Ba2(BO3)Cl (P-3m1) by DFT-r2SCAN → electron band mass 0.63 m_e
cubic caesium lead chloride by r²SCAN+rVV10 → electron band mass 0.33 m_e
orthorhombic MgCO3 (magnesium carbonate) (Pnma) by DFT-r2SCAN → electron band mass 2.00 m_e
TlCu2O4 (C2/c) by DFT-r2SCAN → electron band mass 0.96 m_e